SrLaGe$_4$ (space group I$\bar{4}$m2), (100) surface, 4.5 Å film by PBEsol => mean density of states in a window of roughly ±0.2 eV centred on E$_F$ 0.656 states/eV per atom
Zr$_2$Co$_2$Sn (space group Cmmm), (100) surface, 5.8 Å film by rev-vdW-DF2 => mean density of states in a window of roughly ±0.2 eV centred on E$_F$ 0.950 states/eV per atom
La$_3$CoAl$_3$Sn$_2$ (space group P$\bar{6}$2m) by HSE06 => mean density of states in a window of roughly ±0.2 eV centred on E$_F$ 0.252 states/eV per atom
ordered Mg$_{0.75}$Zn$_{0.25}$Ga (space group Immm) by HSE06 => mean density of states in a window of roughly ±0.2 eV centred on E$_F$ 0.302 states/eV per atom
Cu4Al (space group P-3m1) by r2SCAN => mean density of states in a window of roughly ±0.2 eV centred on E$_F$ 0.308 states/eV per atom
MgRh$_2$Ni (space group I$\bar{4}$m2), (100) surface, 5.6 Å film by vdW-DF (remark: doubtful) => mean density of states in a window of roughly ±0.2 eV centred on E$_F$ 1.403 states/eV per atom
β-technetium trichloride, two-dimensional (2D) nanosheet, 3 layers by r2SCAN+D3(BJ) => mean density of states in a window of roughly ±0.2 eV centred on E$_F$ 0.800 states/eV per atom
Au$_2$CuSn$_3$ (space group P6$_3$22), (11$\bar{2}$0) surface, 3.7 Å film by r2SCAN+D3(BJ) => mean density of states in a window of roughly ±0.2 eV centred on E$_F$ 0.398 states/eV per atom
Ti2Nb2C3 (space group C2/m), (001) surface, 10.5 Å film by r2SCAN+SOC => mean density of states in a window of roughly ±0.2 eV centred on E$_F$ 0.594 states/eV per atom
HfNb3CN2 (space group Imm2), (010) surface, 11.1 Å film by LDA => mean density of states in a window of roughly ±0.2 eV centred on E$_F$ 0.482 states/eV per atom
BaPb$_3$ (space group R$\bar{3}$m), (0001) surface, 22.9 Å film by r2SCAN => mean density of states in a window of roughly ±0.2 eV centred on E$_F$ 0.447 states/eV per atom
Y2NiZn (space group Fm-3m), (110) surface, 12.1 Å film by r2SCAN => mean density of states in a window of roughly ±0.2 eV centred on E$_F$ 0.634 states/eV per atom
HfTa$_4$Nb$_5$ (space group P4/mmm) by rev-vdW-DF2 => mean density of states in a window of roughly ±0.2 eV centred on E$_F$ 1.505 states/eV per atom
ordered Hf$_{0.5}$Ti$_{0.5}$C, (100) slab, about 10 Å thick ({110} on the underlying cubic axes), with Nb for the outermost Ti by r2SCAN => mean density of states in a window of roughly ±0.2 eV centred on E$_F$ 0.379 states/eV per atom
Rh$_5$Si$_3$ (space group Pbam), (010) surface, 15.2 Å film by OFR2 => mean density of states in a window of roughly ±0.2 eV centred on E$_F$ 0.574 states/eV per atom
Ta$_6$Al$_7$, (10$\bar{1}$1) slab, about 13 Å thick by HISS => mean density of states in a window of roughly ±0.2 eV centred on E$_F$ 0.460 states/eV per atom